Computed values

1. wurtzite GaN [P63mc], Sc on Ga's site next to interstitial Li, charge +1, atom: Sc with 4 N at 2.05 to 2.08 Å, part of the defect: DFT (r2SCAN) Bader charge of Sc (ground state) 1.88 e